Simulation summary

Within PW91, Zn2TeSe (Pmc21) is found to have an E_form of -0.50 eV per atom.
AlGa₂InSc₄N₈ (Cm) was studied in r2SCAN+rVV10 (remark: doubtful: it includes the strain energy of another functional's geometry), where its E_form equals -1.36 eV per atom.
NiRuGeSi (P2₁) was studied in PBE, where its E_form equals -0.42 eV per atom.
Within SevenNet-0+D3(BJ) (machine-learned potential), a two-dimensional (2D) nanosheet of GaInSSe (R3m) (1 ML) is found to have an E_form of -0.52 eV per atom.
RbK₃SeS₄ (R3m) was studied in MACE-MPA-0 (machine-learned potential), where its E_form equals -0.67 eV per atom.
ScAlO₃ (scandium aluminate) (R32) was studied in AM05 (remark: doubtful: it includes the strain energy of another functional's geometry), where its E_form equals -3.25 eV per atom.
Within PBEsol, Cd3Se2S (Cc) is found to have an E_form of -0.59 eV per atom.
TiHfGe₂ (Amm2) was studied in PBEsol, where its E_form equals -0.53 eV per atom.
Co₄Fe₃MnB₄ (Amm2) was studied in PBEsol, where its E_form equals -0.36 eV per atom.
Within PBEsol, C15 HfNi2 (Fd-3m) is found to have an E_form of -0.50 eV per atom.
Within r2SCAN+rVV10, HfCl4 (P2/c) is found to have an E_form of -2.17 eV per atom. As measured, HfCl4 (P2/c) has a formation enthalpy of -237 kcal/mol (298 K).
Within vdW-DF-cx, SrCd2PSb (P3m1) is found to have an E_form of -0.55 eV per atom.
Cd₂RbCsBr₆ (Fm3̄m) was studied in rev-vdW-DF2, where its E_form equals -1.48 eV per atom.
V₂NbTaSe₁₀ (Cm) was studied in MACE-MPA-0+D3(BJ) (machine-learned potential), where its E_form equals -0.36 eV per atom.
Within PBEsol, InScN₂ (P4/mmm) is found to have an E_form of -0.89 eV per atom.
Within LDA, zinc blende gallium(III) nitride (remark: doubtful: it includes the strain energy of another functional's geometry) is found to have an E_form of -0.95 eV per atom. In experiments on GaN (P63mc), the formation enthalpy is -0.85 eV/atom.
Ga₂PSb (P3m1) was studied in PBEsol, where its E_form equals -0.17 eV per atom.
PtIrGeSi (P2₁/m) was studied in PBE, where its E_form equals -0.57 eV per atom.
Within r²SCAN, SnSi₃ (C2/m) is found to have an E_form of 0.10 eV per atom.
Zn₂Cd₅S₇ (R3m) was studied in vdW-DF2, where its E_form equals -0.96 eV per atom.
Within PBE+D3(BJ), a two-dimensional (2D) nanosheet of MoWS₂Se₂ (Pm) (1 ML) is found to have an E_form of -0.71 eV per atom.
SnTiZrPb₃O₉ (Pm) was studied in PBEsol, where its E_form equals -2.14 eV per atom.
Ba3AlAs3 (Cmce) was studied in PBE (remark: doubtful: it includes the strain energy of another functional's geometry), where its E_form equals -1.15 eV per atom.
WMoReO₉ (P3m1) was studied in LDA, where its E_form equals -2.23 eV per atom.
Within SevenNet-l3i5+D3(BJ) (machine-learned potential), AgAsO₂ (C2) is found to have an E_form of -0.77 eV per atom.
Hg₂K (Imma) was studied in r²SCAN, where its E_form equals -0.30 eV per atom. Experiment gives Hg2K (Imma) a formation enthalpy of -20 kcal/mol, or -0.289 eV/atom (298 K).
Within PBEsol, titania-B is found to have an E_form of -3.16 eV per atom. Experiment gives TiO2 (phase not stated) a formation enthalpy of -939.7 kJ/mol (298.15 K).
Within PET-OMAD-S (machine-learned potential), TaNbC (Cm) is found to have an E_form of -0.61 eV per atom.
Within AM05, Ni₆CoFe₇ (P4/mmm) (remark: doubtful: it includes the strain energy of another functional's geometry) is found to have an E_form of -0.03 eV per atom.
Within MACE-MPA-0 (machine-learned potential), GaAl4P5 (R3m) is found to have an E_form of -0.59 eV per atom.
Al₃NPAs (Imm2) was studied in r²SCAN, where its E_form equals -0.73 eV per atom.
NbTaAs₂O₁₀ (P4mm) was studied in PBEsol (remark: doubtful: it includes the strain energy of another functional's geometry), where its E_form equals -1.96 eV per atom.